According to r2SCAN+rVV10, Pm-3m AuZn(100) on Fm-3m CaO(100), fit 2 has a shortest interatomic distance across the interface of 2.09 angstrom and an interface dipole of 2.97 eV.